Computed values

compound  symmetry  case  theory  E − E(P1 order, 46% unlike pairs) [meV/atom]
Si3GeN4SeO  P1  P1 order with 42% unlike pairs  MACE-MPA-0 (machine-learned potential)  30.33